First-principles data

| formula | case | functional | average DOS within approximately ±0.2 eV of the Fermi level [states/eV per atom] |
|---|---|---|---|
| beta-WP2 | (010) surface, 11.1 Å thick film | DFT (r2SCAN) | 0.320 |